bare monoclinic-phase HfO₂ (1̄11) substrate, surface Hf atom (bonded to 6 O, and to Cl of the adsorbate; 1.4 Å below the adsorbate-free surface's top heavy atom) beside intact adsorbed Cl2, coverage = 0.76/nm2 by r²SCAN ΔSCF on r²SCAN+rVV10 geometries (remark: its lab check passed, but had no case like this; at best metastable, as a reacted form is lower; less sure for a transition metal in a compound) => binding energy offset of the hafnium 4f7/2 photoemission peak from the substrate's own peak 0.06 eV, initial-state term of ΔEB(Hf 4f7/2) relative to the substrate line 0.01 eV, final-state contribution to the Hf 4f7/2 core-level shift relative to the substrate peak 0.05 eV